Simulation summary

Formula, Space group, System, Functional, Remark, Result
Au2Zn2In, I4/mmm, -, rMS-RPBEl, -, density of states within about 0.4 eV of the Fermi energy 0.319 states/eV per atom
WTi2SnS8, C2/m, "neutral Sn-on-Ti antisite, 36-atom cell", r²SCAN, -, density of states within about 0.4 eV of the Fermi energy 0.319 states/eV per atom
HfNi6Si4, P-6m2, -, PBEsol, "doubtful: the average over energy may be far from the value at the Fermi level itself, and can even change the other way", density of states within about 0.4 eV of the Fermi energy 0.474 states/eV per atom
ordered Zr0.5Ti1.5VSi3, Pm, -, SCAN+rVV10, -, density of states within about 0.4 eV of the Fermi energy 0.600 states/eV per atom
Ba2RuFeO6, Fm-3m, -, LDA, not the ground state; doubtful, density of states within about 0.4 eV of the Fermi energy 0.520 states/eV per atom; spin polarization around the Fermi energy 25.49 %; maximum atom-resolved spin moment 3.529 μB
BaCa2LaAg4, R-3m, "neutral La antisite on the Ca site, 32-atom supercell", r2SCAN+D3(BJ)-ATM, -, density of states within about 0.4 eV of the Fermi energy 0.693 states/eV per atom
SrMg2Rh, R3m, "neutral Mg antisite on the Rh site, 32-atom supercell", r²SCAN, -, density of states within about 0.4 eV of the Fermi energy 0.532 states/eV per atom
TiNb2Ge, Cmcm, -, r²SCAN, -, density of states within about 0.4 eV of the Fermi energy 0.755 states/eV per atom; ΔE_mix vs. Cmcm Ti3Ge and Cmcm Nb3Ge 57.45 meV atom⁻¹
La2Pt3InGe4, P-4m2, "neutral Ge antisite on the Pt site (5-fold site), 30-atom supercell", r2SCAN+SOC, -, density of states within about 0.4 eV of the Fermi energy 0.282 states/eV per atom
Ni6TiSi4, P-6m2, -, HSEsol, -, density of states within about 0.4 eV of the Fermi energy 0.347 states/eV per atom
Pt5NiP, P4/mmm, -, rev-vdW-DF2, not the ground state; doubtful, density of states within about 0.4 eV of the Fermi energy 1.173 states/eV per atom
ScAu2AgGa2, P-3m1, -, r2SCAN-L, -, density of states within about 0.4 eV of the Fermi energy 0.465 states/eV per atom
La3Cu4Al4, I-42m, -, PBEsol, -, density of states within about 0.4 eV of the Fermi energy 0.584 states/eV per atom
ordered CoAs0.25Sb0.75, Pmm2, "neutral As self-interstitial, 32-atom supercell", BLYP, doubtful: a label or description may not fit the structure that was computed, density of states within about 0.4 eV of the Fermi energy 0.685 states/eV per atom
Nb3MoRu2, P4/mmm, "neutral Ru vacancy, 24-atom supercell", rMS-RPBEl, -, density of states within about 0.4 eV of the Fermi energy 0.686 states/eV per atom
Sc5BiTe4, Immm, "neutral Sc vacancy (site 3 of 3), 30-atom supercell", HISS, -, density of states within about 0.4 eV of the Fermi energy 0.481 states/eV per atom